[Boltzmann equation in PET-MAD, on a structure that the potential relaxed and DFT didn't] zirconium tin oxide (ZrSnO₄) (space group No. 10), temperature: 300, grain: 20: mean LTC in 20 nm grains at 300 K from Boltzmann transport calculations using a machine-learned force field = 7.25 W/(m K)
[hybrid DFT (HSE06)] AgCuB2Se4 (space group P2221): theoretical Eg = 2.4 eV